First-principles data

hexagonal La2PdCuGe2 (P-6m2), same cell size and shape as La2NiCuGe2
functional: LDA
computed Eg: 0.0 eV